Computed values

Compound, Case, Method, Remark, ¹⁷O isotropic hfcc [MHz], ¹⁷O hyperfine coupling Axx (smallest-magnitude principal value) [MHz], Principal ¹⁷O hyperfine coupling constant of intermediate magnitude [MHz], Largest-magnitude principal value of the ¹⁷O hyperfine tensor [MHz]
amorphous form of InGaZnO4, "O atom (neighbours Ga at 1.87 Å (which has 4 O), Zn at 2.00 Å (2 O), Zn at 2.09 Å (4 O), In at 2.23 Å (6 O); 2.92 Å from the defect) at an O vacancy (charge +1; the missing O was bonded to 1 Ga and 2 Zn; nearest metals Zn at 1.8 Å, Zn at 2.6 Å, Ga at 3.5 Å, Zn at 3.6 Å and Zn at 3.6 Å)", HSE06 on r2SCAN geometries, not checked against measurements; a learned potential made the glass; it may ionize in a larger cell; this form is never the stable one in HSE06, -78.9, -70.4, -71.0, -95.2